PtPd$_{5}$(11$\bar{2}$0) in P$\bar{6}$m2, thickness t = 4.1 Å / r2SCAN / E$_{surf}$ 1.84 J/m²
Ag2InGaSe2Te2 in C2, (100) surface, 15.6 Å film / HSE06 / E$_{surf}$ 0.51 J/m²
Ag$_{2}$HgSiSeTe$_{3}$(010) in Cm, thickness t = 13.1 Å / r2SCAN / E$_{surf}$ 0.31 J/m²
ordered In$_{0.2}$Ga$_{0.2}$Al$_{0.6}$Sb(010) in Imm2, thickness t = 4.4 Å / r2SCAN / E$_{surf}$ 0.49 J/m²